Calculated properties

YPb3 (Pm-3m) by DFT-PBE → density of states within about 0.2 eV of the Fermi level 0.621 states/eV per atom, mean Fermi velocity 6.195 10⁵ m/s, shear modulus (Hill average) 9.72 GPa, Young's modulus (Hill average) 27.36 GPa, elastic constant C11 53.77 GPa, elastic constant C12 46.45 GPa
cubic ZrO2 (Fm-3m) by DFT-HSE06 → computed band gap 5.1 eV; vs experiment: band gap 5.8 eV (cubic fluorite, indirect)
Pd2NiSi6 (I4/mmm, no. 139) by DFT-r2SCAN → density 5.424 g/cm³, mean distance to the nearest neighbour 2.417 Å, lattice constant a 3.872 Å, lattice constant c 17.97 Å, mean distance from the Pd site to its 8 nearest neighbours 2.497 Å
Cd2Sn (P63/mmc), at 6 GPa by DFT-PBE → density of states within about 0.2 eV of the Fermi level 0.425 states/eV per atom
KPdIn (F-43m), at 1.5 GPa by CHGNet 0.3.0 (machine-learned potential) → volume 27 Å³/atom
SnSSe, isolated sheet, with the lattice vectors of PtSSe by HSEsol → computed smallest direct gap 1.654 eV
SrFe2Si9 (C2/c, no. 15) by DFT-PBE → volume 16 Å³/atom
ScBiSe2Te, isolated sheet by DFT-HSE06 → computed band gap 1.2 eV
Hf4CrN5 (I4/m, no. 87) by SevenNet-l3i5 (machine-learned potential) → lowest optical phonon at the zone centre (negative if imaginary) -98.18 cm⁻¹
Ge2ScGaTe5 (P3m1, no. 156) by DFT (LDA) (remark: doubtful: it includes the strain energy of another functional's geometry) → energy of formation -0.4 eV/atom
SiGe (P-3m1, no. 164) by DFT-PBE → lattice constant a 3.944 Å, lattice constant c 6.516 Å, density 3.810 g/cm³, mean distance to the nearest neighbour 2.417 Å
Cd3ZnSe4 (P-43m, no. 215) by HSE06@PBE → computed smallest direct gap 1.431 eV